First-principles data

## Al (space group Fm3̄m), uniaxial strain ε_zz, z ⊥ (100), ε_xx = ε_yy = ε_xy = 0
DFT (r2SCAN) results
true tensile stress at 1.2% strain: 1.64 GPa
true tensile stress at 3% strain: 3.85 GPa
true tensile stress at 6% strain: 6.88 GPa
true tensile stress at 9% strain: 9.23 GPa
true tensile stress at 12% strain: 11.0 GPa
true tensile stress at 15% strain: 12.4 GPa

## GeTe (space group R3m), polar rhombohedral structure, in tension along [0001], other stresses relaxed
DFT (PBEsol) results
true tensile stress at 12.5% strain: 3.07 GPa
true tensile stress at 13.8% strain: 3.16 GPa
true tensile stress at 15% strain: 3.16 GPa
true tensile stress at 17.5% strain: 3.12 GPa
true tensile stress at 20% strain: 3.02 GPa